{"compound": "In3GaO6", "space_group": "R3", "system": "biaxial ε∥ = -0.8%, (0001) plane", "method": "DFT (PBE)", "remark": "doubtful", "hole mass (harmonic mean over directions) [m_e]": 1.615}
{"compound": "TiVO4", "space_group": "Pmn21", "system": "biaxial ε∥ = +1%, (001) plane", "method": "DFT (PBEsol)", "density of states within about 0.4 eV of the Fermi level [states/eV per atom]": 0.357, "spin polarisation near the Fermi level [%]": 88.72, "largest spin moment on one atom [μB]": 0.769, "energy relative to the unstrained cell [meV/atom]": 1.926, "mean in-plane stress, positive in tension [GPa]": 3.184}